Q: What does DFT-r2SCAN give for ScMgHfAg in P4mm?
A: The imaginary part of the dielectric constant due to interband transitions at 3 eV is 9.4 and the imaginary part of the dielectric constant due to interband transitions at 5 eV is 4.2.

Q: What does DFT-r2SCAN give for Y4Ge3 in I-43d?
A: The imaginary part of the dielectric constant due to interband transitions at 3 eV is 10 and the imaginary part of the dielectric constant due to interband transitions at 5 eV is 8.7.

Q: What does DFT-r2SCAN give for Au6CuGe in I4/mmm?
A: The imaginary part of the dielectric constant due to interband transitions at 0.5 eV is 140, the imaginary part of the dielectric constant due to interband transitions at 0.75 eV is 62, the imaginary part of the dielectric constant due to interband transitions at 1 eV is 31, the imaginary part of the dielectric constant due to interband transitions at 1.25 eV is 23, the imaginary part of the dielectric constant due to interband transitions at 1.5 eV is 17 and the imaginary part of the dielectric constant due to interband transitions at 2 eV is 12.

Q: What does DFT-r2SCAN give for GaMgBaGe2 in I-4m2?
A: The imaginary part of the dielectric constant due to interband transitions at 0.5 eV is 32, the imaginary part of the dielectric constant due to interband transitions at 0.75 eV is 16, the imaginary part of the dielectric constant due to interband transitions at 1 eV is 13, the imaginary part of the dielectric constant due to interband transitions at 1.25 eV is 15, the imaginary part of the dielectric constant due to interband transitions at 1.5 eV is 14 and the imaginary part of the dielectric constant due to interband transitions at 2 eV is 19.

Task: estimate the DFT-r2SCAN result for InNi2Sc4Si4 in C2/m.
Answer: imaginary part of the dielectric constant due to interband transitions at 0.5 eV 49, imaginary part of the dielectric constant due to interband transitions at 0.75 eV 30, imaginary part of the dielectric constant due to interband transitions at 1 eV 32, imaginary part of the dielectric constant due to interband transitions at 1.25 eV 27, imaginary part of the dielectric constant due to interband transitions at 1.5 eV 23 and imaginary part of the dielectric constant due to interband transitions at 2 eV 20

Task: estimate the DFT-r2SCAN result for Zr4AgN2 in Cmcm.
Answer: imaginary part of the dielectric constant due to interband transitions at 0.5 eV 42, imaginary part of the dielectric constant due to interband transitions at 0.75 eV 41, imaginary part of the dielectric constant due to interband transitions at 1 eV 39, imaginary part of the dielectric constant due to interband transitions at 1.25 eV 28, imaginary part of the dielectric constant due to interband transitions at 1.5 eV 22 and imaginary part of the dielectric constant due to interband transitions at 2 eV 18

Q: What does DFT-r2SCAN give for CoNi6Pd in P4/mmm?
A: The imaginary part of the dielectric constant due to interband transitions at 3 eV is 10 and the imaginary part of the dielectric constant due to interband transitions at 5 eV is 4.4.

Task: estimate the DFT-r2SCAN result for CuFe4Mo in F-43m.
Answer: imaginary part of the dielectric constant due to interband transitions at 3 eV 23 and imaginary part of the dielectric constant due to interband transitions at 5 eV 9.0

Q: What does DFT-r2SCAN give for Pt2RuTa3 in Pmma?
A: The imaginary part of the dielectric constant due to interband transitions at 0.5 eV is 91, the imaginary part of the dielectric constant due to interband transitions at 0.75 eV is 60, the imaginary part of the dielectric constant due to interband transitions at 1 eV is 45, the imaginary part of the dielectric constant due to interband transitions at 1.25 eV is 34, the imaginary part of the dielectric constant due to interband transitions at 1.5 eV is 33 and the imaginary part of the dielectric constant due to interband transitions at 2 eV is 27.

Task: estimate the DFT-r2SCAN result for ZnPd8Si2 in C2/m.
Answer: imaginary part of the dielectric constant due to interband transitions at 3 eV 11 and imaginary part of the dielectric constant due to interband transitions at 5 eV 5.4

Task: estimate the DFT-r2SCAN result for Ru2ScSi2 in I4/mmm.
Answer: imaginary part of the dielectric constant due to interband transitions at 3 eV 12 and imaginary part of the dielectric constant due to interband transitions at 5 eV 9.8

Q: What does DFT-r2SCAN give for Zn3MgCa4 in R-3m?
A: The imaginary part of the dielectric constant due to interband transitions at 0.5 eV is 42, the imaginary part of the dielectric constant due to interband transitions at 0.75 eV is 15, the imaginary part of the dielectric constant due to interband transitions at 1 eV is 7.3, the imaginary part of the dielectric constant due to interband transitions at 1.25 eV is 4.8, the imaginary part of the dielectric constant due to interband transitions at 1.5 eV is 4.3 and the imaginary part of the dielectric constant due to interband transitions at 2 eV is 12.

Task: estimate the DFT-r2SCAN result for Pt3RuSc4 in P4/mmm.
Answer: imaginary part of the dielectric constant due to interband transitions at 0.5 eV 59, imaginary part of the dielectric constant due to interband transitions at 0.75 eV 30, imaginary part of the dielectric constant due to interband transitions at 1 eV 21, imaginary part of the dielectric constant due to interband transitions at 1.25 eV 22, imaginary part of the dielectric constant due to interband transitions at 1.5 eV 15 and imaginary part of the dielectric constant due to interband transitions at 2 eV 8.3

Task: estimate the DFT-r2SCAN result for FeB-type titanium monosilicide in Pnma.
Answer: imaginary part of the dielectric constant due to interband transitions at 0.5 eV 73, imaginary part of the dielectric constant due to interband transitions at 0.75 eV 47, imaginary part of the dielectric constant due to interband transitions at 1 eV 39, imaginary part of the dielectric constant due to interband transitions at 1.25 eV 31, imaginary part of the dielectric constant due to interband transitions at 1.5 eV 25 and imaginary part of the dielectric constant due to interband transitions at 2 eV 19

Q: What does DFT-r2SCAN give for CaSr3 in Pm-3m?
A: The imaginary part of the dielectric constant due to interband transitions at 0.5 eV is 50, the imaginary part of the dielectric constant due to interband transitions at 0.75 eV is 29, the imaginary part of the dielectric constant due to interband transitions at 1 eV is 24, the imaginary part of the dielectric constant due to interband transitions at 1.25 eV is 16, the imaginary part of the dielectric constant due to interband transitions at 1.5 eV is 11 and the imaginary part of the dielectric constant due to interband transitions at 2 eV is 4.4.

Q: What does DFT-r2SCAN give for Nd7Li8Ge10 in Cmmm?
A: The imaginary part of the dielectric constant due to interband transitions at 0.5 eV is 42, the imaginary part of the dielectric constant due to interband transitions at 0.75 eV is 21, the imaginary part of the dielectric constant due to interband transitions at 1 eV is 17, the imaginary part of the dielectric constant due to interband transitions at 1.25 eV is 15, the imaginary part of the dielectric constant due to interband transitions at 1.5 eV is 15 and the imaginary part of the dielectric constant due to interband transitions at 2 eV is 17.

Task: estimate the DFT-r2SCAN result for BaSrPdSi3 in Fmmm.
Answer: imaginary part of the dielectric constant due to interband transitions at 0.5 eV 39, imaginary part of the dielectric constant due to interband transitions at 0.75 eV 27, imaginary part of the dielectric constant due to interband transitions at 1 eV 15, imaginary part of the dielectric constant due to interband transitions at 1.25 eV 13, imaginary part of the dielectric constant due to interband transitions at 1.5 eV 13 and imaginary part of the dielectric constant due to interband transitions at 2 eV 7.6

Task: estimate the DFT-r2SCAN result for Sn2Ag5Ca in Immm.
Answer: imaginary part of the dielectric constant due to interband transitions at 3 eV 9.4 and imaginary part of the dielectric constant due to interband transitions at 5 eV 4.9

Task: estimate the DFT-r2SCAN result for Y5S6 in C2/m.
Answer: imaginary part of the dielectric constant due to interband transitions at 3 eV 0.61 and imaginary part of the dielectric constant due to interband transitions at 5 eV 4.7

Q: What does DFT-r2SCAN give for Al8ScY3 in R3m?
A: The imaginary part of the dielectric constant due to interband transitions at 0.5 eV is 50, the imaginary part of the dielectric constant due to interband transitions at 0.75 eV is 29, the imaginary part of the dielectric constant due to interband transitions at 1 eV is 24, the imaginary part of the dielectric constant due to interband transitions at 1.25 eV is 27, the imaginary part of the dielectric constant due to interband transitions at 1.5 eV is 30 and the imaginary part of the dielectric constant due to interband transitions at 2 eV is 37.

Q: What does DFT-r2SCAN give for In2Nb3TaC2 in P3m1?
A: The imaginary part of the dielectric constant due to interband transitions at 3 eV is 20 and the imaginary part of the dielectric constant due to interband transitions at 5 eV is 13.

Task: estimate the DFT-r2SCAN result for PdTiB in Cmcm.
Answer: imaginary part of the dielectric constant due to interband transitions at 0.5 eV 32, imaginary part of the dielectric constant due to interband transitions at 0.75 eV 21, imaginary part of the dielectric constant due to interband transitions at 1 eV 24, imaginary part of the dielectric constant due to interband transitions at 1.25 eV 22, imaginary part of the dielectric constant due to interband transitions at 1.5 eV 23 and imaginary part of the dielectric constant due to interband transitions at 2 eV 20

Q: What does DFT-r2SCAN give for Ga3CoSc in Pm-3m?
A: The imaginary part of the dielectric constant due to interband transitions at 3 eV is 21 and the imaginary part of the dielectric constant due to interband transitions at 5 eV is 9.8.

Task: estimate the DFT-r2SCAN result for SnAgSc in P-62m.
Answer: imaginary part of the dielectric constant due to interband transitions at 3 eV 13 and imaginary part of the dielectric constant due to interband transitions at 5 eV 9.2

Task: estimate the DFT-r2SCAN result for NdRuSi3 in I4mm.
Answer: imaginary part of the dielectric constant due to interband transitions at 3 eV 14 and imaginary part of the dielectric constant due to interband transitions at 5 eV 11

Q: What does r2SCAN+U give for V3RbF9 in P6/mmm?
A: The imaginary part of the dielectric constant due to interband transitions at 0.5 eV is 0.27, the imaginary part of the dielectric constant due to interband transitions at 0.75 eV is 0.01, the imaginary part of the dielectric constant due to interband transitions at 1 eV is 0.63, the imaginary part of the dielectric constant due to interband transitions at 1.25 eV is 0.79, the imaginary part of the dielectric constant due to interband transitions at 1.5 eV is 0.17 and the imaginary part of the dielectric constant due to interband transitions at 2 eV is 0.00.

Q: What does DFT-r2SCAN give for Ir3Zr2Mg in P4/mmm?
A: The imaginary part of the dielectric constant due to interband transitions at 0.5 eV is 50, the imaginary part of the dielectric constant due to interband transitions at 0.75 eV is 39, the imaginary part of the dielectric constant due to interband transitions at 1 eV is 25, the imaginary part of the dielectric constant due to interband transitions at 1.25 eV is 25, the imaginary part of the dielectric constant due to interband transitions at 1.5 eV is 24 and the imaginary part of the dielectric constant due to interband transitions at 2 eV is 22.

Q: What does DFT-r2SCAN give for InSr4P in P4/mmm?
A: The imaginary part of the dielectric constant due to interband transitions at 3 eV is 11 and the imaginary part of the dielectric constant due to interband transitions at 5 eV is 4.2.

Task: estimate the DFT-r2SCAN result for Nb3C2P in P63/mmc.
Answer: imaginary part of the dielectric constant due to interband transitions at 3 eV 11 and imaginary part of the dielectric constant due to interband transitions at 5 eV 11

Task: estimate the DFT-r2SCAN result for PdIrGe2 in Pmc21.
Answer: imaginary part of the dielectric constant due to interband transitions at 0.5 eV 17, imaginary part of the dielectric constant due to interband transitions at 0.75 eV 25, imaginary part of the dielectric constant due to interband transitions at 1 eV 22, imaginary part of the dielectric constant due to interband transitions at 1.25 eV 22, imaginary part of the dielectric constant due to interband transitions at 1.5 eV 27 and imaginary part of the dielectric constant due to interband transitions at 2 eV 19

Task: estimate the DFT-r2SCAN result for Zn5CuPt4 in P4/mmm.
Answer: imaginary part of the dielectric constant due to interband transitions at 0.5 eV 58, imaginary part of the dielectric constant due to interband transitions at 0.75 eV 30, imaginary part of the dielectric constant due to interband transitions at 1 eV 25, imaginary part of the dielectric constant due to interband transitions at 1.25 eV 20, imaginary part of the dielectric constant due to interband transitions at 1.5 eV 16 and imaginary part of the dielectric constant due to interband transitions at 2 eV 13

Q: What does DFT-r2SCAN give for Co2Si3P in P-4m2?
A: The imaginary part of the dielectric constant due to interband transitions at 3 eV is 8.2 and the imaginary part of the dielectric constant due to interband transitions at 5 eV is 11.